When an In atom (with a share of the trapped electrons; neighbours O at 2.15, 2.21, 2.27 and 2.28 Å; nearest metal In at 2.80 Å; 1.74 Å from the defect) at an O vacancy (charge 0; the missing O was bonded to 3 In; nearest metals In at 1.7 Å, In at 2.0 Å, In at 2.6 Å, Zn at 3.3 Å and In at 3.6 Å) in amorphous In-Ga-Zn-O (In:Ga:Zn = 3:1:1) is calculated with DFT (r2SCAN) (remark: not checked against measurements; a learned potential made the glass; with the core hole its sign may differ), the initial-state In 1s core-level binding energy shift relative to the In average in the defect-free film is 0.39 eV and the initial-state contribution to the In 1s binding energy shift, referenced to the same atom with no defect present is 0.28 eV.
We ran DFT (PBEsol) on the Σ3 (44-5)/(-2-27)[1-10] asymmetric tilt grain boundary in CsCl-type NiAl (remark: not checked against measurements) and found that its GB energy is 0.535 J m⁻².
We ran ωB97M-V/SMD//B3LYP-D4 on water-induced Ge–H scission in Ge(OH)₃-H under aqueous conditions (associative route in pure H₂O, 3 explicit waters in addition to the reactants) (remark: this method missed its lab check) and found that its relative electronic energy of the pre-reactive complex (separated reactants set to zero) is -40.8 kJ/mol, its electronic energy of TS1 (Ge–O bond formation and 2 H transfers) relative to the separated reactants is 26.9 kJ/mol, its electronic energy ΔE of the addition intermediate referenced to the free reactants is 22.0 kJ/mol, its relative electronic energy of TS2 (Ge–H scission with H transfer, separated reactants = 0) is 98.7 kJ/mol and its ΔEel(separated reactants → product complex) is -23.5 kJ/mol.
We ran rev-vdW-DF2 on the elementary step TiNCl₂* → TiCl₂* + N* over the TiN(100) facet terminated by both nitrogen and titanium (remark: this method missed its lab check) and found that its Ea from the adsorbed reactant is 2.82 eV.
We ran ωB97M-V//ωB97X-D3(BJ) on the gas-phase DI channel e⁻ + CrOF₂ → 2e⁻ + CrF₂⁺ + O (remark: not checked against measurements; unsure, as CCSD(T) disagrees) and found that its thermodynamic threshold energy at 0 K is 14.32 eV.
We ran ωB97M-V//ωB97X-D3(BJ) on gaseous RuCpH (name: (cyclopentadienyl)hydridoruthenium) (remark: not checked against measurements) and found that its ionisation energy (vertical) is 7.38 eV, its ionization energy (adiabatic) is 7.11 eV and its VEA is 0.30 eV.
When the aqueous equilibrium [TiO(HPO4)(H2O)4] + H3PO4 ⇌ [TiO(H2PO4)2(H2O)3] + H2O (ligand, in any protonation state: phosphate) is calculated with ωB97M-V/SMD//B3LYP-D4 with 12 explicit outer waters (remark: not checked against measurements, and ωB97M-V/SMD's mean absolute error on binding constants is 1.8 log units), the logarithm of the equilibrium constant (log_10 K) at 25 °C is 5.2 and the standard free energy of reaction (ΔG°_r, 25 °C) is -29.7 kJ/mol.
We ran ωB97M-V//ωB97X-D3(BJ) on the gas-phase dissociative electron attachment e⁻ + AlH(nPr) → AlH + nPr⁻ (remark: not checked against measurements) and found that its thermodynamic threshold energy at 0 K is 1.69 eV.
When an O atom (bonded to 3 In and 1 Zn; 2.75 Å from the defect) (the higher in shift of 2 such) at an O vacancy holding one H (charge -1; as H on metal; the missing O was bonded to 2 In, 1 Ga and 1 Zn; nearest metals In at 1.8 Å, In at 1.9 Å, In at 2.7 Å, In at 3.3 Å and Ga at 3.6 Å) in amorphous In-Ga-Zn oxide (In:Ga:Zn = 5:1:3) is calculated with DFT (r2SCAN) (remark: not checked against measurements; a learned potential made the glass; it may ionize in a larger cell; metals trap two of the electrons, and in HSE06 such forms are almost never as stable as charge +1; without the cell's charged background, about 0.2 eV higher per unit of positive charge; with the core hole its sign may differ), the initial-state O 1s core-level binding energy shift relative to the O average in the defect-free film is 0.40 eV and the initial-state contribution to the O 1s binding energy shift, referenced to the same atom with no defect present is -0.03 eV.
We ran r²SCAN with semicore states on an In atom (bonded to 6 O at 2.09 to 2.28 Å) in amorphous In-Ga-Zn-O (In:Ga:Zn = 4:2:3) (pristine, quenched model 5) (remark: such values missed their lab check, which had only other elements; a learned potential made the glass) and found that its ¹¹⁵In C_Q is 191 MHz.
We ran r²SCAN+rVV10//rev-vdW-DF2 on adsorbed AlH₂Cl on Al/Co-terminated CoAl(110) (remark: the same calculation in rev-vdW-DF2 missed its lab check on binding energies; the slab's lower magnetic state isn't used) and found that its G_ads (harmonic), 10 Pa, 200 °C is -2.88 eV, its G_ads (harmonic), 10 Pa, 300 °C is -2.64 eV and its G_ads (harmonic), 10 Pa, 400 °C is -2.41 eV.
We ran LAK on r²SCAN geometries on an O atom (bonded to 2 In and 2 Ga; 2.79 Å from the defect) at interstitial H (charge -1; as H on metal; nearest metals In at 1.8 Å, In at 2.0 Å, Ga at 2.8 Å, In at 3.0 Å and In at 3.6 Å) in amorphous oxide of In and Ga in the atomic ratio 1:2 (remark: such values missed their lab check; a learned potential made the glass; usually not the lowest form at this charge; includes a lasting rearrangement of the glass) and found that its ¹⁷O quadrupole coupling C_Q (eQV_zz/h) is 2.79 MHz.
We ran DFT (r2SCAN) on silicon dangling bond with two Si neighbors and one O neighbor, near the interface between Si(001) and HfSiO₄ (0.6 Å into the Si from interface 2, the lower (001) face of Si against HfSiO4, total charge 0, reaction: Si• + H2 → Si-H + H) (remark: one path at one site in one model; the released atom ends up bonded, not free; only H's modes are counted; the same calculation in HSE06 missed its lab check) and found that its zero-point energy of the transition state minus that of the reactant state, with hydrogen is -0.115 eV, its ΔE_ZPE‡ (forward, D) is -0.082 eV, its ZPE correction to the reverse activation energy (H) is -0.164 eV, its zero-point energy correction to the reverse barrier for deuterium is -0.116 eV, its ΔZPE of reaction for H is 0.049 eV and its ZPE correction to the reaction energy (D) is 0.035 eV.
We ran LAK on N_O point defect in a-Al₂O₃ sandwiched by Mo(110) contacts (interface #1, 9.0 Å from the electrode's outermost atomic layer, in amorphous Al₂O₃, CN = 3 (Al), 8.9×10¹³/cm²) (remark: one site in one model; the defect moves or rebonds away from this site) and found that its Bader electron transfer from the defect to the electrode is -0.10 and its Bader effective charge of the N atom (negative = electrons gained) is -2.42 e.
We ran r²SCAN+rVV10 on the tetragonal P42/nmc phase of Hf₀.₅Zr₀.₅O₂ with Al (6.25% of cation sites) and Ce (3.12% of cation sites), charge-balanced by vacancies on 1.56% of the O sublattice (stress-free, Zr₁₅Hf₁₄Al₂CeO₆₃ SQS supercell, one configuration) (remark: the tetragonal cell is distorted, and is tetragonal only on average) and found that its Bader charge of Al (average) is 2.58 e, its Bader charge of Hf (average) is 2.73 e, its Bader charge of Zr (average) is 2.69 e, its Bader charge of Ce (average) is 2.42 e and its Bader charge of O (average) is -1.37 e.
We ran RPBE//r²SCAN+rVV10 on the reaction O-H* + AlCl3 → O-AlCl2* + HCl (first ligand exchange) on α-cristobalite SiO₂(101) surface with a single-silanol density of 4.9 nm⁻² (cell cross-section 1.63 nm² parallel to the surface) (remark: not checked against measurements) and found that its adsorption energy prior to reaction, negative for binding is -0.85 eV, its E_rxn (separated products vs. separated reactants) is -0.60 eV, its E_rxn with the gaseous product still adsorbed, relative to the separated reactants is -0.58 eV and its desorption energy of the volatile product is -0.03 eV.
We ran harmonic transition-state theory on r²SCAN+rVV10//rev-vdW-DF2 on the reaction Ru(C2H5)Cp(CO)2* → Ru(CH3CH)Cp(CO)2* + H* on Ru(0001) precovered with 7.5 H per nm² (1.59 nm² of surface per periodic cell) (remark: the same calculation in rev-vdW-DF2 missed its lab check on clean surfaces' barriers; may be too fast, as any rise to the separated fragments isn't counted) and found that its log₁₀ of the forward rate constant kf (s⁻¹) at 200 °C is 12.2, its log₁₀ of the forward rate constant kf (s⁻¹) at 300 °C is 12.3, its log₁₀ of the forward rate constant kf (s⁻¹) at 400 °C is 12.5 and its common logarithm of the reaction probability per surface collision from the gas phase at 300 °C, layer blocking not included is 0.0.
We ran HSE06-D3(BJ)//r²SCAN+rVV10 on the reaction O-H* + HfCpCl3 → O-Hf(C5H5)Cl2* + HCl (HfCpCl3 = trichloro(cyclopentadienyl)hafnium) on amorphous WO₃ with an OH density of 4.1 nm⁻², as a model of native W oxide (cell footprint 1.46 nm²) (remark: r2SCAN+rVV10 missed its lab check on barriers; a lower path may exist; one patch of a glass that a learned potential made) and found that its activation barrier from the adsorbed state is 0.71 eV and its energy of the transition state with respect to the separated reactants is -0.63 eV.
When the gas-phase reaction SeHI → SeH + I is calculated with ωB97M-V//PBE0-D3(BJ) (remark: spin-orbit coupling is treated only roughly), the BDE_298 is 154.7 kJ/mol, the ΔG (298 K, 1 bar) is 124 kJ/mol, the ΔG (500 K, 1 bar) is 103 kJ/mol and the ΔG (700 K, 1 bar) is 82 kJ/mol.
When V_O in a-In-Ga-O (In:Ga = 1:5) (simulation cell of 180 atoms, sample ID 4) is calculated with r²SCAN + transition-state theory (remark: a learned potential made the glass; not checked against measurements; corrected for the glass's own relaxation), the activation energy of diffusion for the defect in the +2 charge state, 100–400 °C is 1.14 eV and the lg(D0 / cm² s⁻¹), charge state +2, Arrhenius fit over 100–400 °C is -0.9.
We ran PBEsol on r²SCAN+rVV10 geometries on an MFM capacitor at V = 0 (film: Pca21 Hf₀.₅Zr₀.₅O₂ (001), both electrodes: Mo (110)) (abrupt single-domain model, ordered alloy of 8 cation layers, bcc Mo coherently strained to the film, cubic fluorite as the polarization reference, full Al substitution of the terminal cations and 1/2 O vacancies per terminal cation at the top interface, polarized upward) (remark: not checked against measurements) and found that its top-interface n-type SBH change from its stoichiometric value is -0.40 eV.
When the CHCHCH adsorbate on Cu(111) is calculated with RPBE//rev-vdW-DF2 (remark: the same calculation in rev-vdW-DF2 missed its lab check), the E_f (vs. CH₄(g), H₂(g)) is 5.60 eV.
When a neutral As atom interacting with a neutral I atom in vacuum (lowest-lying state found, classical elastic scattering, repulsive part of the interaction, I initially at rest, vs. As lab kinetic energy) is calculated with scalar-relativistic r²SCAN (remark: not checked against measurements), the nuclear stopping cross section per target atom at a projectile energy of 159 eV is 374 eV Å², the nuclear stopping cross section per target atom at a projectile energy of 477 eV is 696 eV Å², the nuclear stopping cross section per target atom at a projectile energy of 1590 eV is 1290 eV Å² and the nuclear stopping cross section per target atom at a projectile energy of 4771 eV is 2010 eV Å².
When the gas-phase ion-pair formation e⁻ + Et2S2 → CH3CH2S⁺ (rearranged) + CH3CH2S⁻ + e⁻ (parent molecule: diethyl disulfide) is calculated with r²SCAN-D4//ωB97X-D3(BJ) (remark: not checked against measurements), the thermodynamic threshold energy at 0 K is 8.05 eV.
We ran r²SCAN + Boltzmann transport with a constant mean free path on cubic intermetallic Pt₃In₇ [Im3̄m] (cell and coordinates from the r²SCAN meta-GGA) (remark: this method missed its lab check; the mean Hall coefficient's sign depends on the scattering that is assumed; the bands' parts of the mean Hall coefficient nearly cancel, so unequal scattering could change even its sign) and found that its ordinary RH (295 K, B → 0) is 2.49 ×10⁻¹⁰ m³/C.
We ran DFT (r2SCAN) on cobalt at the coincidence-lattice interface of molybdenum (110) with the oxygen-terminated (0001) face of α-quartz SiO₂ (energetically preferred interstitial site, solute coverage of one atom per 1.19 nm², surface unit cells matched 17:6, relative rotation 4.7°, -0.9% and -4.3% strain on SiO₂) (remark: not checked against measurements; an idealized interface, with no sites tried inside the SiO2; the partner has distorted) and found that its segregation energy ΔE_seg from a bulk Mo substitutional site (negative if bound) is -0.88 eV.
When the reaction CH2N* → HCN* + H* on Al-terminated θ-CuAl2(001) is calculated with rev-vdW-DF2 (remark: this method missed its lab check; the surface itself rearranges), the Ea from the adsorbed reactant is 1.29 eV.
When a 4H-SiC(0001) slab with each top Si singly terminated by OH, after one-for-one replacement of OH with F to a coverage of 6.1 F/nm² (simulation cell with a 0.98 nm² cross-section parallel to the surface) is calculated with r²SCAN+rVV10 (remark: from a provisional projection; on the hexagonally stacked one of this polytype's two terraces; the starting surface has a lower form), the average Si-C back-bond ICOHP before surface modification (bonds that stay intact, surface Si that receives 1 added F) is -7.24 eV and the bond-averaged ICOHP for intact back bonds from surface Si with 1 added F to neighboring C, after modification is -7.34 eV.
When the gas-phase reaction Si(NCO)4 + NH3 → Si(NCO)3(NH2) + HNCO is calculated with ωB97M(2)//PBE0-D3(BJ) (remark: not checked against measurements), the ΔH_rxn at 298 K is 24.4 kJ/mol.
We ran ωB97M-V//ωB97X-D3(BJ) on the gas-phase dissociative electron attachment e⁻ + AlCpH2 → AlH2 + Cp⁻ (remark: not checked against measurements) and found that its thermodynamic threshold energy at 0 K is 1.72 eV.
When one Pd atom on free-standing graphene bearing a double vacancy with 4 rim substitutions alternating between N and O is calculated with r²SCAN+rVV10 (remark: this method missed its lab check), the binding strength at the deepest site, measured from the isolated atom (positive if bound) is 2.05 eV, the formation energy at the most stable site, referenced to bulk Pd is 2.39 eV and the energy at the most stable site relative to an adatom on the pristine sheet is -0.53 eV.
We ran scalar-relativistic MP2 on an isolated pair of neutral Mg and Si atoms (lowest electronic state found, relative to the separate atoms) (remark: not checked against measurements) and found that its pair interaction energy at an interatomic distance of 0.35 Å is 1110.7 eV, its pair interaction energy at an interatomic distance of 0.4 Å is 811.3 eV, its pair interaction energy at an interatomic distance of 0.45 Å is 619.6 eV, its pair interaction energy at an interatomic distance of 0.5 Å is 491.7 eV, its pair interaction energy at an interatomic distance of 0.6 Å is 288.3 eV and its pair interaction energy at an interatomic distance of 0.7 Å is 168.8 eV.